DFT results

r2SCAN on HSE06 geometries run on monoclinic hafnium(IV) oxide, interstitial molybdenum, charge +1, spin 1/2, about C1 symmetry, nucleus: O with 3 Hf at 2.12 to 2.21 Å and 1 Mo at 2.15 Å, 2.15 Å from the atom with the most spin (remark: in a test radical the isotropic part was over 25% off the all-electron value) finished: isotropic hyperfine parameter a for ¹⁷O = -1.70 MHz, uniaxial hyperfine constant b of the oxygen-17 nucleus (A∥ = a + 2b) = -3.34 MHz
HSE run on low quartz (silicon(IV) oxide), substitutional nitrogen on the oxygen site adjacent to interstitial hydrogen, charge +1, spin 1/2, about C1 symmetry, nucleus: O with 2 Si at 1.58 to 1.63 Å, 2.7 Å from the atom with the most spin finished: isotropic hyperfine parameter a for ¹⁷O = -1.72 MHz, uniaxial hyperfine constant b of the oxygen-17 nucleus (A∥ = a + 2b) = -6.27 MHz, ¹⁷O quadrupole coupling constant = -5.32 MHz, asymmetry parameter η = 0.25, integrated spin magnetization in the atom's Voronoi volume = 0.032 electrons, p-projected spin magnetization within the atom's PAW sphere = 0.030 electrons
HSE run on θ-Al2O3 [C2/m], vacancy of O, charge -1, spin 1/2, on the O site with 3 Al at a mean 1.79 Å, about Cs symmetry, nucleus: O with 3 Al at 1.75 to 1.90 Å, 1.9 Å from the atom with the most spin, mean of 2 alike finished: isotropic hyperfine parameter a for ¹⁷O = -41.0 MHz, uniaxial hyperfine constant b of the oxygen-17 nucleus (A∥ = a + 2b) = -3.60 MHz, ¹⁷O quadrupole coupling constant = 2.72 MHz, asymmetry parameter η = 0.26, integrated spin magnetization in the atom's Voronoi volume = 0.030 electrons, site-projected net spin of s character (PAW sphere) = 0.004 electrons